DFT results

## a free-standing (010) film of 7 cation layers cut from brookite (Pbca) TiO2, indexed on a 9.2 × 5.4 × 5.1 Å cell, bare
one-shot HSE06 on r2SCAN+rVV10 orbitals and geometries results
remark: not checked against measurements; the k-mesh can miss a band edge
mean ionization potential (IP) of the top and bottom surfaces: 8.25 eV

## a free-standing (100) film of 8 cation layers cut from monoclinic (P21/c) HfO2, bare
r2SCAN+rVV10 results
remark: not checked against measurements; the k-mesh can miss a band edge
mean ionization potential (IP) of the top and bottom surfaces: 7.56 eV
χ (mean of both faces): 3.37 eV
theoretical bandgap energy (counting any surface states): 4.2 eV

## Pca2_1 Hf0.5Zr0.5O2 (011) slab in vacuum (8 cation layers), c is the polar axis, cation planes alternate between Hf and Zr, equilibrium in-plane lattice, areas of the original cut, nothing adsorbed, face names follow the as-cut polarization
r2SCAN+rVV10 results
remark: not checked against measurements; the film left that phase as it relaxed, and what it became depends on the search; the k-mesh can miss a band edge
ionization potential of the positively poled surface: 6.86 eV
IP (P⁻ surface): 6.86 eV
electron affinity (positive polarization face): 2.42 eV
P− surface electron affinity: 2.42 eV
theoretical bandgap energy (counting any surface states): 4.4 eV

## Pca2_1 ZrO2 (100) slab in vacuum (7 cation layers), polar axis: c, adsorbates: none
HSE06 on r2SCAN+rVV10 geometries results
remark: not checked against measurements; the k-mesh can miss a band edge
mean ionization potential (IP) of the top and bottom surfaces: 8.29 eV
χ (mean of both faces): 3.20 eV
theoretical bandgap energy (counting any surface states): 5.1 eV

## m-HfO2 (001) slab in vacuum (P21/c, 6 cation layers), 2×1 cell, bare, doped with 2 La for Hf and 1 O vacancy per 53 Å² cell, dopants in the second cation layer
r2SCAN+rVV10 results
remark: not checked against measurements; the k-mesh can miss a band edge
ionisation potential of the dopant-side surface: 6.31 eV
IE (face away from the dopants): 7.41 eV
electron affinity (EA) at the face closest to the dopants: 2.73 eV
surface electron affinity on the side of the slab furthest from the dopant atoms: 3.82 eV
theoretical bandgap energy (counting any surface states): 3.6 eV

## unsupported ultrathin film of alpha-phase Al2O3 (corundum, R-3c) consisting of 6 cation layers parallel to (11-20), indexing cell: 4.8 × 4.8 × 13.0 Å, surface substitution: O → 2 F, count on each face: 2 per 36 Å² cell
r2SCAN+rVV10 results
remark: not checked against measurements; the k-mesh can miss a band edge
mean ionization potential (IP) of the top and bottom surfaces: 9.30 eV
χ (mean of both faces): 3.20 eV
theoretical bandgap energy (counting any surface states): 6.1 eV

## free-standing α-PbO2-type (Pbcn) SnO2(001) slab with 7 cation layers, 4.7 x 5.7 x 5.2 Å reference cell for hkl, uncovered surfaces
r2SCAN+rVV10 results
remark: not checked against measurements; the k-mesh can miss a band edge
mean ionization potential (IP) of the top and bottom surfaces: 7.55 eV
χ (mean of both faces): 6.38 eV
theoretical bandgap energy (counting any surface states): 1.2 eV

## free-standing (110)-cut slab of CaF₂-type CeO2 (Fm-3m) containing 12 cation planes, clean slab
one-shot HSE06 on r2SCAN+rVV10 orbitals and geometries results
remark: not checked against measurements; the k-mesh can miss a band edge
mean ionization potential (IP) of the top and bottom surfaces: 5.67 eV